AlFe2 (space group I4/mmm, #139)
functional: r2SCAN meta-GGA
remark: doubtful: it relaxed to a cell whose proportions differ from the given one's by over 8%
volume: 12.4 Å³/atom

CdSe4SnZn (space group I-4, #82), +2% (001) biaxial strain
functional: mBEEF
energy relative to the unstrained cell: 3.163 meV/atom
mean in-plane stress, positive in tension: 0.953 GPa